First-principles data

According to PBEsol ΔSCF on r2SCAN+rVV10 geometries, an N atom (in C6H4N3; bonded to N and C) of reacted benzotriazole (split into C6H4N3 (on Hf) and H (on O)) on clean monoclinic HfO₂(1̄11) surface (at a coverage of 0.76/nm²) (remark: its lab check passed, but had no case like this; other products may be lower) has a N 1s BE (vs. E_vac of the adsorbate-free surface, one-point calibration to experiment) of 404.24 eV. At the harmonic transition-state theory on rev-vdW-DF2 level, Cl transfer to the surface (Si₂Cl₆* → SiCl₂SiCl₃* + Cl*) on the Si-terminated NbSi₂(101̄2) slab with a preadsorbed F layer of 13.7 atoms nm⁻² (simulation cell of 1.53 nm² in the surface plane) (remark: this method missed its lab check on clean surfaces' barriers; the surface itself rearranges; may include a further rebuilding of the surface; may be too fast, as any rise to the separated fragments isn't counted) shows a 200 °C forward rate constant, log10(k/s⁻¹) of -10.6, a 300 °C forward rate constant, log10(k/s⁻¹) of -6.6, a 400 °C forward rate constant, log10(k/s⁻¹) of -3.9 and a base-10 logarithm of the reaction probability per incident gas molecule at 300 °C, if not blocked by the layer of -19.5. According to r2SCAN+rVV10, the band of the Hf-O stretch of OH bonded to Hf (one mode per cell) at the reacting site after the step O-Hf(C5H5)(NMe2)(OH)* + H2O → O-Hf(C5H5)(OH)2* + HNMe2 (earlier: HfCp(NMe2)3 binds at O-H and loses NMe2 as HNMe2, then H2O replaces the grafted group's NMe2 with OH, releasing HNMe2) on α-cristobalite SiO₂(101) slab bearing 4.9 single silanols (≡Si-OH) per square nanometer of surface (lateral cell size 1.6 nm²) (remark: not checked against measurements; the product may have lower forms; less sure, as it couples to atoms that were held) has an IR intensity per cell from the dynamic dipole normal to the surface of 0.1 km/mol. At the r²SCAN level, a Ga atom (bonded to 5 O; 3.17 Å from the defect) at interstitial H (charge -1; as a hydroxyl; nearest metals Ga at 2.3 Å, Ga at 2.6 Å, Ga at 2.7 Å, Zn at 3.0 Å and Ga at 3.2 Å) in amorphous Ga-Zn oxide (Ga:Zn = 5:1) (remark: such values missed their lab check; a learned potential made the glass; metals trap two of the electrons; includes a lasting rearrangement of the glass) shows a C_Q (e²qQ/h) of ⁷¹Ga of 23.0 MHz and an electric field gradient asymmetry parameter of 0.47. At the r²SCAN level, an O atom (bonded to 3 In; 3.13 Å from the defect) at interstitial H (charge -1; as a hydroxyl; nearest metals Ga at 2.5 Å, In at 2.7 Å, In at 2.9 Å, In at 2.9 Å and In at 2.9 Å) in a-InGaZnO (In:Ga:Zn = 10:1:1) (remark: not checked against measurements; a learned potential made the glass; metals trap two of the electrons, and in HSE06 such forms are almost never as stable as charge +1; without the cell's charged background, about 0.2 eV higher per unit of positive charge; with the core hole its sign may differ) shows an initial-state O 1s core-level shift (CLS) from the mean O binding energy in the defect-free film of -1.02 eV and an initial-state ΔBE(O 1s) vs. the same atom without the defect of -0.10 eV. At the LAK with a full core hole on r2SCAN geometries level, an O atom (neighbours Ga at 1.82 Å (which has 4 O), Ga at 1.83 Å (4 O), In at 2.32 Å (6 O)) in a-InGaZnO (In:Ga:Zn = 2:3:1) (melt-quench model no. 5, without defects, 1 eV smearing, energy calibration from the experimental ZnO peak position) (remark: not checked against measurements; a learned potential made the glass) shows a cross section at the 1st of 3 maxima in the O K-edge NEXAFS spectrum of 1.09 Mb, an absolute height of the 2nd of 3 peaks in the oxygen K-edge absorption spectrum of 0.96 Mb and an O K-edge XANES peak cross-section (peak 3 of 3) of 0.89 Mb. At the DD-PBE0 on HSE06 geometries level, S on O's site in β-Ga2O3 in C2/m (charge +1, spin 1/2, on the O site with 3 Ga at a mean 1.91 Å, about C1 symmetry) (remark: this charge is never the stable one) shows a total gallium spin population of 0.03 electrons, a total oxygen spin population of 0.40 electrons and a total sulfur spin population of 0.57 electrons. According to r²SCAN, Sn at the coincidence interface of Mo(110) with Ti(0001) (most stable site, one solute atom per 1.05 nm², matched at 15:14 surface cells, rotated by 0.4°, Ti strained by 1.4% and -0.6%) (remark: an idealized interface, with no sites tried inside the Ti; the partner has distorted; a lower, rearranged form isn't counted) has a shortest Sn-Mo distance from the solute of 2.80 Å, a shortest Sn-Ti distance from the solute of 2.81 Å, a Hirshfeld magnetic moment of the Sn solute of 0.00 Bohr magnetons and a tin solute atomic volume from Voronoi analysis of 17.4 Å^3. At the RPBE//rev-vdW-DF2 level, HCOOH(a) → COOH(a) + H(a) on the Mo(110) surface with a preadsorbed iodine density of 5.3 atoms/nm² (simulation cell of 1.12 nm² in the surface plane) (remark: the barrier may be too high, as the path starts above the reactants' lowest state; the layer rearranges into a higher form than its reference, and a lower one may exist; any barrier to entering the layer is left out) shows a transition-state energy referenced to the vapour-phase reactant of 0.70 eV. At the one-shot HSE06 on r2SCAN+rVV10 orbitals and geometries level, a free-standing (011) slab of polar orthorhombic (Pca21) ZrO₂ with 8 cation layers (polar c axis, 1 NH substituting for O per face in a 38 Å² surface cell) (remark: not checked against measurements; it may have no barrier to the lower form; sensitive to the arrangement of H; only metastable; the k-mesh can miss a band edge) shows an EA (bulk band edge, positive polar face) of 0.73 eV and an E_vac − E_CBM(bulk) at the negative polar face of 1.79 eV. At the DD-PBE0 on HSE06 geometries level, a calcium atom occupying an aluminum lattice site paired with a boron atom occupying an aluminum lattice site in AlN (charge +1, spin 1, about C1 symmetry, nucleus: Al with 4 N at 1.86 to 1.91 Å, 4.52 Å from the atom with the most spin) shows an e²qQ/h of ²⁷Al of 6.74 MHz and a spin-up minus spin-down electron count in the atom's Voronoi cell of -0.004 electrons. According to HSE06-D3(BJ)//r2SCAN+rVV10, the reaction O-H* + O-SnCl3* → (O)2SnCl2* + HCl (later ligand exchange; following O-H* + SnCl4 → O-SnCl3* + HCl; the grafted Sn is bonded to one O and one OH of the surface) on hydroxylated rutile SnO2(110), with 4.7 terminal OH and 4.7 bridging OH per nm² (1.29 nm² cell) (remark: not checked against measurements; sensitive to the slab's thickness) has a reaction energy including product desorption of 1.32 eV, an energy change of reaction up to the adsorbed products of 0.81 eV and an energy required to desorb the gaseous product of 0.51 eV. At the ωB97M-V/SMD//B3LYP-D4 level, H₃O⁺-assisted hydrolytic cleavage of the Ge–O linkage of GeF₃-OSiH₃ (a molecular model of SiGe oxide) in water (3 added explicit waters, c(etchant) = 1 mol/L, along the associative path) (remark: this method missed its lab check) shows a ΔG for forming the first intermediate, an adduct, from the separate reactants at 25 °C of 17.7 kJ/mol, a G(TS2) − ΣG(isolated reactants) for the Ge–O bond-forming step at 25 °C of 19.8 kJ/mol, a relative Gibbs energy of the adduct INT2 (25 °C, separated reactants as zero) of -6.4 kJ/mol, a free energy of the third activated complex (H transfer) relative to the sum of the individual reactant free energies at 25 °C of 13.2 kJ/mol, a relative free energy ΔG of the adduct INT3 at 25 °C with the separated reactants as reference of -4.5 kJ/mol and a Gibbs free energy of the fourth intermediate (adduct) relative to the separated reactants at 25 °C of 2.6 kJ/mol. At the HSE06 on r2SCAN geometries level, N substituting for Si at the C core of the Lomer edge dislocation in cubic SiC in F4̄3m, cubic (Burgers vector 1/2⟨110⟩, line along ⟨110⟩, glide plane (001), core structure: 5/7 ring, one defect per 12.3 Å of line) (remark: the same calculation in r2SCAN missed its lab check in Si; the crystal between the cell's cores is strongly sheared) shows a defect–dislocation interaction energy, attraction counted as positive, Fermi energy 0.34 eV above the valence band edge of 2.51 eV and a defect–dislocation interaction energy, attraction counted as positive, Fermi energy 2.18 eV above the valence band edge of 2.62 eV. According to PBEsol, the band of the O-H stretch of OH bonded to Ga and In (one mode per cell) at the reacting site after the step O-SiH2(NEt2)* + H2O → O-SiH2(OH)* + HNEt2 (earlier: SiH2(NEt2)2 binds at O-H and loses NEt2 as HNEt2) on a-InGaZnO₄ surface at a coverage of 6.9 OH/nm² (lateral cell size 1.2 nm²) (remark: such values missed their lab check in r2SCAN+rVV10; one small patch, and a learned potential made the glass; the product may have lower forms) has an ω_harm of 3702 cm^-1. According to transition-state theory on RPBE//r2SCAN+rVV10, the etch step *OH + *OH → *O + H2O(g) (H2O forming from OH and a neighbouring OH; once the site has reacted with 2 HBr) on clean La₂O₃(0001) (hexagonal polymorph) (periodic slab with a lateral area of 1.20 nm²) (remark: not checked against measurements; the initial surface may have a lower form) has a decadic logarithm of the rate coefficient in s⁻¹ for passage over the barrier at 25 °C of -7.5, a decadic logarithm of the rate coefficient in s⁻¹ for passage over the barrier at 250 °C of 1.1 and a decadic logarithm of the rate coefficient in s⁻¹ for passage over the barrier at 600 °C of 5.5. According to r²SCAN, Nb solute at the Σ5(210)[001] STGB in fcc Ir (solute concentration at the boundary of 1 atom/0.83 nm²) (remark: not checked against measurements; the fracture surfaces are metastable) has a free surface segregation energy E_seg (bulk Ir substitutional reference, as-cleaved solute site, exothermic negative) of 0.00 eV. At the ωB97M-V/SMD//B3LYP-D4 level, the second transition state in the aqueous cleavage of the Si-O bond of Si(CH3)(OH)2-OSi(OH)3 (a cluster model of a low-k organosilicate) by water (helped by NH3) (3 further explicit waters, etchant at 1 mol/L, associative path; at this point: Si-O breaks) shows a Si–O(leaving group) Wiberg bond index of 0.21, an IAO atomic charge at the Si centre of 1.80 e and a leaving O atom charge (IAO) of -1.05 e. At the r2SCAN+rVV10//rev-vdW-DF2 level, solid Ga2(C5H10N)2(Me)4 (C5H10N has SMILES [NH-]C1CCCC1) (molecular crystal, space group P21, hypothetical packing copied from the Al analogue) (remark: the same calculation in rev-vdW-DF2 missed its lab check on differences between like compounds; melting and decomposition are ignored) shows a log10 vapour pressure (Pa) at 25 °C of -3.2, a log10 vapour pressure (Pa) at 75 °C of -0.2, a log10 vapour pressure (Pa) at 125 °C of 2.1, a log10 vapour pressure (Pa) at 175 °C of 3.8 and a T_sub(P_vap = 1 Torr) of 399 K. According to rev-vdW-DF2, Pt_3 on clean Ge(100)-p(2×2) with buckled dimers (lowest-energy structure found, surface reactions included) (remark: the same calculation in r2SCAN+rVV10 missed its lab check; an atom lies within the surface; it reacts with the surface, and a lower structure may well be missing) has an energy gain per atom on clustering of isolated adatoms (positive if clustering is favorable) of -0.02 eV. At the CCSD(T) with measured sublimation enthalpies and rev-vdW-DF2's formation energy of the solid level, the reaction MoCl₄(g) + 4 SiH₂I₂(g) → MoSi₂(s) + 2 SiCl₂(g) + 8 HI(g), per MoCl₄ consumed shows a reaction enthalpy ΔH at T = 298 K of 2.47 eV. According to r2SCAN on HSE06 geometries, interstitial Ir in β-Si3N4 in P63/m (charge -2, spin 1/2, about C3h symmetry, nucleus: N with 3 Si at 1.71 to 1.78 Å, 2.98 Å from the atom with the most spin, mean of 6 alike) (remark: this charge is never the stable one; in a test radical the isotropic part was over 25% off the all-electron value) has a ¹⁴N isotropic hyperfine coupling constant of 6.99 MHz and a ¹⁴N anisotropic hyperfine constant b (A∥ = a + 2b) of 1.87 MHz. According to r2SCAN with HSE06 band edges, a rhodium atom occupying a gallium lattice site in cubic ordered Ga₀.₂₅Al₀.₇₅P in P4̄3m, cubic (ordered alloy) (remark: less sure for a partly filled d or f shell) has a trap level E_t − E_v (+/0) of 0.88 eV, a trap depth E_c − E_t (+/0) of 1.42 eV, a trap level E_t − E_v (0/-) of 1.30 eV and a trap depth E_c − E_t (0/-) of 1.01 eV. According to r2SCAN + harmonic transition-state theory, an O vacancy near the interface of amorphous Al2O3 on β-Ga2O3(-201) (3.1 Å into the β-Ga2O3 from interface 2, total charge +1, reaction: H in the O vacancy → the vacancy + H on a nearby anion) (remark: one path at one site in one model; only H's modes are counted; no tunnelling; not checked against measurements) has a hydrogen/deuterium rate ratio of the forward reaction at 125 °C of 1.7, a hydrogen/deuterium rate ratio of the forward reaction at 400 °C of 1.5, a deuterium kinetic isotope effect (k_H/k_D) for the backward reaction at 125 °C of 4.2 and a deuterium kinetic isotope effect (k_H/k_D) for the backward reaction at 400 °C of 2.4.